We ran r2SCAN meta-GGA on CsCl-type iron rhodium and found that its μ_0M_s is 1.92 T and its degree of spin polarisation at the Fermi energy is -82 %. Measurements on it find a saturation moment per atom of 1.85 μB (CsCl-type, polycrystal, 52.0 at.% Rh; high-temperature ferromagnetic phase, extrapolated to 0 K, magnetization).

When Al4 Co3 Zn1 [#123] is calculated with r2SCAN meta-GGA, the slope of ln(magnetic moment) vs. ln(volume) is 1.93 and the hydrostatic bulk modulus is 147 GPa.

When Ba4LaIn5 [P4/mmm] is calculated with r2SCAN meta-GGA, the modulus of rigidity (G) is 15.7 GPa, the elastic modulus (E) is 39.7 GPa, the ν is 0.26, the density is 5.63 g/cm³, the hydrostatic bulk modulus is 27.7 GPa and the universal anisotropy index A^U is 1.8.

We ran r2SCAN meta-GGA on Pd3 Zn10 [#8] and found that its mean Pd Bader volume is 17.3 Å^3 and its mean Zn Bader volume is 13.2 Å^3.